When a HfN5Ti2V2(001) slab (Immm, #71) (7.5-Å-thick slab) is calculated with DFT-PBE, the work function is 2.9 eV.

We ran RPBE on the I_S defect in a sheet of SSeW (1 out of 12) (remark: doubtful) and found that its work function is 3.3 eV.